Calculated properties

r²SCAN+rVV10 run on tetragonal Cu2HgSiTe4(001) grown on P-AuBr(001) finished: work of separation = 0.303 J/m², shortest distance across = 2.86 Å, interface dipole = 0.601 eV